compound & space group & case & functional & length of lattice vector a [Å] & length of lattice vector c [Å] & avg. dopant–NN distance (6 neighbors) [Å] & relative change in volume per atom [%] \\
\hline
Fe2TlSnO6 & R3 & Si substituting for Sn, 1 in 4 & DFT (r2SCAN) & 5.304 & 14.23 & 1.825 & -1.824 \\